Calculated properties

According to r²SCAN, HfWO5 (C2/m, #12) (+0.5% strain applied along the [001] axis) has a theoretical direct band gap of 2.514 eV.

According to GGA-PBEsol, HfGeSi2O8 (P3, #143) (biaxial ε_∥ = +1.6%, (0001) plane) has an electron effective mass of 0.67 mₑ.

According to HSE, anatase-type tin dioxide (I4_1/amd, #141) has a ΔH_f of -1.62 eV/atom. Measurements on SnO2 (rutile, P42/mnm) find a formation enthalpy of -138.8 kcal/mol.

According to BEEF-vdW, Al6Te7Se (Pm, #6) (under 1 GPa) (remark: doubtful: the average over energy may be far from the value at the Fermi level itself, and can even change the other way) has a density of states within about 0.4 eV of the Fermi energy of 0.199 states/eV per atom.

According to HSE, VAg6In (P4/mmm) (remark: not the ground state; without LO-TO splitting) has a highest-frequency Γ mode without LO–TO splitting of 181 cm^-1.

At the r²SCAN level, In5N4P (R3m, #160) (+2% axial strain along [11-20] at fixed cross-section) shows a density of states within about 0.2 eV of the Fermi energy of 0.065 states/eV per atom, an E(ε) − E(0) of 3.655 meV atom⁻¹ and an axial stress under uniaxial loading (tensile positive) of 3.556 GPa.

According to MN12-SX, NaCa4Ta3O12 (Im-3m, #229) has a theoretical direct band gap of 4.939 eV.

At the GGA-PBEsol level, Ta3Mo5 (Imm2, #44) shows a ΔH_f of -0.15 eV/atom.